Simulation summary

We ran LDA on the monoclinic Cd₄HgSeTe₄(010) surface (space group Cm) (thickness t = 4.5 Å) and found that its ionization potential is 5.48 eV.